## reaction Ru(CH2CHCHCH2)(PhEt)* + O* → Ru(CH2CHCHCH2)* + cyclo[C(CH2CH3)CH(O)CHCHCHCH]* on Ru(10-11), PhEt: ethylbenzene
optB88-vdW//rev-vdW-DF2 results
remark: the same calculation in rev-vdW-DF2 missed its lab check; a lower path, on which other bonds change too, may exist; further bonds break past the saddle
activation barrier from the separately adsorbed reactants: 3.42 eV

## reaction Mo((CH3)3CN)2(N(CH3)2)2* + H* → Mo((CH3)3CN)2(N(CH3)2)* + HN(CH3)2* on Mo(110) precovered with 4.6 H per nm², 1.75 nm² cell
r2SCAN+rVV10//rev-vdW-DF2 results
remark: the same calculation in rev-vdW-DF2 missed its lab check on clean surfaces' barriers; the barrier may be too low, as DFT didn't follow the whole path; DFT didn't follow the whole path
activation barrier from the separately adsorbed reactants: 1.69 eV